First-principles data

Crystal; Space group; Case; Functional; Result
LiBaB3S6; Cc; +3% biaxial strain in the (001) plane; PET-OMat-S (machine-learned potential); "energy relative to the unstrained cell 5.784 meV/atom; mean in-plane stress, positive in tension 1.287 GPa"
Hf1 Nb1 O8 Zr2; P-4m2, No. 115; under biaxial strain of +3% in the (110) plane, other dimensions fixed; GGA-PBEsol; "energy relative to the unstrained cell 24.59 meV/atom; mean in-plane stress, positive in tension 11.46 GPa"
Fe1 Ni1 Pd1 Pt1; Pmm2, No. 25; biaxially strained by +1.2% in the (001) plane; MACE-MPA-0 (machine-learned potential); "energy relative to the unstrained cell 3.002 meV/atom; mean in-plane stress, positive in tension 2.832 GPa"
ordered GaP0.25As0.25Sb0.5; Pm, No. 6; -1.2% [100] uniaxial strain; r²SCAN; "energy relative to the unstrained cell 0.903 meV/atom; uniaxial stress, positive in tension -0.900 GPa"